Calculated properties

According to HISS, a neutral missing Pt atom (site 3 of 4) in ZnPt$_{4}$SrSb in P-1 (42-atom cell) has a density of states N(E) averaged over approximately E$_{F}$ ± 0.4 eV of 0.259 states/eV per atom. At the HISS level, neutral antisite Si on the Al sublattice in Al$_{3}$MnSc$_{3}$Si$_{2}$ in P31m (27-atom cell) (remark: not the ground state) shows a density of states N(E) averaged over approximately E$_{F}$ ± 0.4 eV of 0.370 states/eV per atom, a spin polarisation in the vicinity of the Fermi level of -12.61 %, a net magnetic moment of the simulation cell (spin only) of 9.015 μ_B and a maximum site-projected spin moment of 3.615 μ_B. According to DFT-LDA, 1T-titanium disulfide has a density of states N(E) averaged over approximately E$_{F}$ ± 0.4 eV of 0.266 states/eV per atom and a max. Γ phonon freq. (computed cell) of 394.6 cm⁻¹. At the r2SCAN+rVV10 level, Ti2IrRhNi2Al2 in P-4m2 shows a density of states N(E) averaged over approximately E$_{F}$ ± 0.4 eV of 0.753 states/eV per atom.